A Si atom (bonded to 1 H at 1.63 Å, 1 O at 1.64 Å and 2 Si at 2.35 Å; bonded to the added H; 2.8 Å into the Si from the interface) at a regular Si-Si bond with added H (charge +1; 1.9 Å into the Si from the interface) in a stack of SiO2 film on the Si(001) substrate in model 2 was studied in HSE06 ΔSCF (remark: atoms' shifts narrowly missed their lab check; one small model of the interface; the frozen core made Si's shifts 12% too large in test molecules), where its ΔE_B(Si 2p) relative to the same atom in the defect-free system equals 1.23 eV.